At the rev-vdW-DF2 level, ZrTe₃ (P2₁/m, No. 11) shows an elongation of the equilibrium morphology of 1.83, an ECS flatness of 1.85, a fraction of the Wulff shape covered by the predominant {hkl} family of 48 %, an average surface energy γ_avg of the Wulff particle of 0.35 J m-2, a formation energy ΔEf for a 5 nm crystallite of -0.620 eV/atom and a sphericity Ψ of the equilibrium particle shape of 0.78.